DFT results

With hybrid DFT (HSE06), we obtain for orthorhombic As2NdPd2Sr in Imm2, No. 44 a theoretical band gap Eg of 0.00 eV.
Calculations on tetragonal As3Pd4Sr2 in I-4m2, No. 119 ((001) biaxial strain, ε = +0.5%) with DFT-PBEsol yield a theoretical band gap Eg of 0.00 eV.
Calculations on orthorhombic C2N2S in Cmce, No. 64 with rVV10 yield an optical absorption threshold at 10 per micron of 4.759 eV, a spectral reflectance at 589 nm of 9.590 %, an optical constant n at 589 nm of 1.897, an extinction coefficient k at 589 nm of 0.000, an optical constant n at 193 nm of 2.357 and an extinction coefficient k at 193 nm of 1.687.
Calculations on hexagonal HfTaY2Zn12 in P-6m2, No. 187 with MACE-MPA-0 (machine-learned potential) (remark: without LO-TO splitting) yield a maximum zone-center phonon frequency (no LO-TO splitting) of 186 cm-1.